formula, system, theory, remark, initial-state O 1s core-level binding energy shift relative to the O average in the defect-free film [eV], initial-state oxygen 1s core-electron binding energy minus that of the same atom without the defect [eV]
low-density a-InGaZnO4 (ρ = 5.24 g/cm³), "O atom (bonded to 2 In and 1 Ga; 3.76 Å from the defect) at an O vacancy holding one H (charge +1; as H on metal; the missing O was bonded to 2 Ga and 1 Zn; nearest metals Ga at 1.8 Å, Ga at 2.1 Å, Zn at 2.7 Å, In at 3.6 Å and In at 3.9 Å)", DFT-r2SCAN, "not checked against measurements; a learned potential made the glass; without the cell's charged background, about 0.2 eV higher per unit of positive charge; with the core hole its sign may differ", -0.02, 0.00